compound	symmetry	system	functional	remark	result	expt.
trimagnesium diantimonide (Mg$_{3}$Sb$_{2}$)	P-3m1, trigonal	-1.5% (0001) biaxial strain	DFT (r2SCAN)	-	strain normal to the (0001) plane 0.744 %	-
C$_{6}$Co$_{4}$Lu$_{5}$Ni$_{15}$	P6/mmm, hexagonal	-	DFT-PBE	-	largest spin moment on one atom 1.380 μB	-
BaCaHfO$_{6}$Zr	I-4, tetragonal	under biaxial strain of +1% in the (100) plane, other dimensions fixed	PBE0@PBE	-	theoretical smallest direct gap 6.330 eV	-
Co$_{2}$O$_{5}$S	C2, monoclinic	-	DFT (r2SCAN)	-	largest spin moment on one atom 2.670 μB	-
BiSbSe$_{3}$	-	two-dimensional crystal	DFT-PBE	-	electron affinity 5.06 eV	-
AlB$_{4}$Nb	Pmmm, orthorhombic	-	PET-OMat-S (machine-learned potential)	-	bulk modulus 235 GPa	-
TiSiS2	Pmm2	-	DFT (LDA)	-	density of states at the Fermi level 0.185 states/eV per atom; mean Fermi velocity 4.415 10⁵ m/s	-
Ag$_{4}$O$_{5}$Te	P-1, triclinic	+1% (010) biaxial strain	SevenNet-l3i5 (machine-learned potential)	-	energy relative to the unstrained cell 0.599 meV/atom; mean in-plane stress, positive in tension 0.667 GPa	-
ZnSnO3	R32	-	PBE+D3	-	mean electron effective mass 0.19 electron masses	-
RuFe	R-3m	-	vdW-DF2	not the ground state; doubtful: it includes the strain energy of another functional's geometry	energy relative to the Cmmm structure -10.46 meV/atom	-
ScRuAl2O6	R3	-	DFT-PBE	-	density of states within about 0.2 eV of the Fermi level 0.566 states/eV per atom; spin polarisation near the Fermi level -99.83 %; largest spin moment on one atom 0.799 μB	-
VSSe	-	sheet	revPBE	doubtful	electron affinity 5.21 eV	-
trisilicon tetranitride (Si$_{3}$N$_{4}$)	Fd-3m, cubic	lattice parameters set to Ge$_{3}$N$_{4}$ values	PBE0@PBE	-	theoretical smallest direct gap 4.715 eV	unstrained Si3N4 (c (cubic), Fd-3m): band gap = 4.8 eV
Co$_{5}$Mg$_{3}$O$_{8}$	Pm, monoclinic	-	DFT-PBE	not the ground state	net magnetic moment 0.94 μB per atom	-
MnFeBr6	R3	+1.2% biaxial strain in the (0001) plane	rev-vdW-DF2	-	net magnetic moment 0.12 μB per atom	-
Ni3Cd4	C2/m	-	optB86b-vdW	-	density of states at the Fermi level 0.625 states/eV per atom	-